Calculated properties

- Ta4VW3 (space group #47): r2SCAN mean Bader basin volume (Ta) 15.7 Å³, mean Bader basin volume (V) 12.5 Å³, mean Bader basin volume (W) 19.4 Å³